compound & system & functional & calculated electronic band gap [eV] \\
\hline
MnCo4Ni4 & (100) film, about 11 Å thick (on the ordered crystal's own axes), with Pt for the outermost Ni & GGA-PBEsol & 0.00 \\